First-principles data

PET-OMat-S (machine-learned potential) gives Ba2Ni3PdP8 (space group P-4m2, tetragonal) (remark: doubtful: the cell and its end members may not have kept one structure) a mixing enthalpy with respect to I4/mmm BaPd2P4 and I4/mmm BaNi2P4 of 4.955 meV/atom.
r2SCAN gives BaNiPdP4 (space group I-4m2) a mixing enthalpy with respect to I4/mmm BaPd2P4 and I4/mmm BaNi2P4 of 17.40 meV/atom.